First-principles data

Q: What does DFT-r2SCAN give for weberite-type TaHo₃O₇?
A: The elastic constant (C44) is 109 GPa, the elastic constant (C55) is 102 GPa and the elastic constant (C66) is 80.6 GPa.

Q: What does r2SCAN+U and HSE06 give for AgMnV2O7 (C2)?
A: The elastic constant (C46) is 3.2 GPa.

Q: What does r2SCAN+rVV10 and r2SCAN give for Mg₃TeSe₂ (Cc)?
A: The elastic constant (C44) is 13.6 GPa, the elastic constant (C55) is 13.5 GPa, the elastic constant (C66) is 18.3 GPa, the elastic constant (C15) is 6.9 GPa, the elastic constant (C25) is -6.7 GPa and the elastic constant (C35) is 0.0 GPa.

Task: estimate the DFT-r2SCAN result for WNbLiO₆ (P4̄2₁m).
Answer: elastic constant (C11) 223 GPa, elastic constant (C12) 132 GPa, elastic constant (C13) 59.8 GPa, elastic constant (C33) 158 GPa, elastic constant (C44) 45.9 GPa and elastic constant (C66) 173 GPa

Q: What does DFT-r2SCAN give for RhAsTe (P213)?
A: The elastic constant (C11) is 275 GPa, the elastic constant (C12) is 55.9 GPa and the elastic constant (C44) is 70.4 GPa.

Task: estimate the DFT-r2SCAN result for CaB₂C₆ (Fmm2).
Answer: elastic constant (C44) 12.2 GPa, elastic constant (C55) 265 GPa and elastic constant (C66) 17.3 GPa

Task: estimate the r2SCAN+rVV10 and r2SCAN result for WZ indium phosphide.
Answer: elastic constant (C11) 119 GPa, elastic constant (C12) 52.2 GPa, elastic constant (C13) 38.8 GPa, elastic constant (C33) 139 GPa and elastic constant (C44) 27.6 GPa

Task: estimate the r2SCAN+rVV10 and r2SCAN result for In2AlSb3 (I-4m2).
Answer: elastic constant (C11) 88.8 GPa, elastic constant (C12) 22.5 GPa, elastic constant (C13) 38.4 GPa, elastic constant (C33) 71.8 GPa, elastic constant (C44) 32.6 GPa and elastic constant (C66) 17.1 GPa